free-standing (-101) slab of monoclinic (P21/c) ZrO2 with 8 cation layers, both in-plane lattice parameters strained by -1.5%, bare faces | r²SCAN+rVV10 (remark: not checked against measurements; the k-mesh can miss a band edge) | χ (bulk CBM, two-surface average): 2.73 eV
freestanding (111)-oriented HfO2 thin film 5 cation layers thick, cut from the ferroelectric orthorhombic Pca2_1 phase, P ∥ c, NH2⁻(ads) on the P+ face and H⁺(ads) on the P− face, 1 of each per 45 Å² cell | one-shot HSE06 on r²SCAN+rVV10 orbitals and geometries (remark: not checked against measurements; sensitive to the arrangement of H; the k-mesh can miss a band edge) | EA (bulk band edge, positive polar face): 1.19 eV | E_ea relative to the bulk conduction-band edge (negatively polarised face): 1.04 eV
a free-standing (001) film of 8 cation layers cut from monoclinic (P21/c) Hf0.5Zr0.5O2, Hf and Zr in alternate planes, with 2 × (O replaced by 2 F) on each face per 27 Å² cell | HSE06 on r²SCAN+rVV10 geometries (remark: not checked against measurements; the k-mesh can miss a band edge) | electron affinity χ referenced to the bulk CBM on the side with the higher vacuum level: 4.91 eV | EA (bulk band edge, lower-vacuum-level surface): 4.80 eV
unsupported 4-cation-layer slab model of the rutile (P42/mnm) TiO2 (110) surface, cell: 2×1, cell area: 38 Å², HF uptake: 2 per face per cell | one-shot HSE06 on r²SCAN+rVV10 orbitals and geometries (remark: not checked against measurements; sensitive to the arrangement of H; one-shot gaps come out too wide in this compound; the k-mesh can miss a band edge) | χ (bulk CBM, two-surface average): 4.06 eV
(11-20) slab in vacuum with 10 cation layers cleaved from bulk wurtzite AlN (space group P6_3mc), unpassivated | r²SCAN+rVV10 (remark: not checked against measurements; the k-mesh can miss a band edge) | χ (bulk CBM, two-surface average): 1.30 eV
free-standing (0001) film of 4 cation layers cut from layered hexagonal (P63/mmc) ZnO, Miller indices referred to a 3.4 × 3.4 × 4.4 Å cell, clean surface | r²SCAN+rVV10 (remark: not checked against measurements; the k-mesh can miss a band edge) | χ (bulk CBM, two-surface average): 4.29 eV
(10-10) slab in vacuum with 6 cation layers cleaved from bulk wurtzite GaN (space group P6_3mc), cell: 2×1, cell area: 33 Å², H2O uptake: 5 per face per cell | one-shot HSE06 on r²SCAN+rVV10 orbitals and geometries (remark: not checked against measurements; some molecules are loosely bound and turn easily; sensitive to the arrangement of H; the k-mesh can miss a band edge) | χ (bulk CBM, two-surface average): 4.36 eV